Simulation summary

| Formula | Space group | Theory | Result |
|---|---|---|---|
| Sr2PtAu3Ge4 | P-4m2 | r2SCAN | nearest-neighbour Au–Ge distance 2.56 Å; nearest-neighbour Pt–Ge distance 2.58 Å; nearest-neighbour Sr–Au distance 3.42 Å |
| C3H10CdCl2O2S | Pna21 | r2SCAN+rVV10 | nearest-neighbour H–O distance 0.99 Å; nearest-neighbour H–C distance 1.09 Å; nearest-neighbour O–S distance 1.54 Å; nearest-neighbour Cd–O distance 2.35 Å; nearest-neighbour Cd–Cl distance 2.58 Å |